DFT-PBE gives Cs4FeO4 [P42/n, tetragonal] a largest local moment of 2.67 μ_B, a saturation magnetisation μ_0M_s of 0.00 T and a FM stabilisation energy against the most favourable competing order of -3 meV per magnetic atom.